TiP<sub>2</sub>Se<sub>2</sub>S<sub>4</sub> (Fdd2), gap: HSE06, wavelength: 589, thickness: 500
functional: r²SCAN+rVV10 with independent particles and HSE06's gap, at long wavelengths
static refractive index in the independent-particle approximation: 2.56
independent-particle birefringence Δn in the long-wavelength limit: 0.295

NaTa(BO<sub>3</sub>)<sub>2</sub> (R-3), gap: G0W0, wavelength: 589, thickness: 500
functional: r²SCAN with independent particles and G0W0's gap, at long wavelengths
static refractive index in the independent-particle approximation: 1.74
independent-particle birefringence Δn in the long-wavelength limit: 0.103